Computed values

| Compound | System | Theory | Remark | Mean Z* of Mg [e] | Mean Z* of Hf [e] | Mean Z* of W [e] | Mean Z* of O [e] |
|---|---|---|---|---|---|---|---|
| Mg/W co-doped tetragonal HfO$_{2}$ (P42/nmc) with 6.25% Mg and 6.25% W on the cation sites | stress-free, one quasi-random Hf28Mg2W2O64 cell | r²SCAN+rVV10 | the tetragonal cell is distorted, and is tetragonal only on average | 2.31 | 5.24 | 6.67 | -2.58 |